Simulation summary

[PBEsol] Cr3Ge (space group No. 223), (111) biaxial strain, ε = -1.5%: cell volume per atom = 11.4 Å3/atom
[r2SCAN] TiSi4C5 (space group I-4m2): elastic modulus C33 = 372.8 GPa, elastic modulus C44 = 102.9 GPa, polycrystalline Poisson's ratio ν (Hill average) = 0.261, longitudinal wave velocity of the polycrystalline aggregate = 10.53 km s⁻¹, isotropic aggregate VS = 5.983 km s⁻¹, θD from the mean sound velocity = 893.6 K
[PBEsol] SrPbFeBiO6 (space group No. 216), same cell size and shape as SrPbFeNbO6: density of states within about 0.2 eV of the Fermi energy = 0.375 states/eV per atom, spin polarisation near the Fermi level = -84.47 %, highest spin moment of any atom = 2.212 Bohr magnetons
[rev-vdW-DF2] Mg3GeO (space group Imma): density of states within about 0.4 eV of the Fermi energy = 0.088 states/eV per atom